DFT results

According to LAK on r²SCAN geometries, InAs (F-43m) with Hg on 6.25% of the In sites (1.1×10²¹ cm⁻³) (periodic array of neutral dopants, at the undoped r2SCAN+rVV10 lattice, no spin-orbit coupling) (remark: not checked against measurements) has a number of free holes per dopant of 1.